First-principles data

formula	symmetry	system	functional	remark	result
Y2C electride	R-3m	neutral Y vacancy, 36-atom cell, C-rich	MACE-MPA-0 (machine-learned potential)	-	E_f 2.6 eV
MnN₂Ni	I4̄2d	Cu_Ni defect, on 1 of 8 sublattice sites	HSE06	doubtful: it includes the strain energy of another functional's geometry	substitutional energy 0.5 eV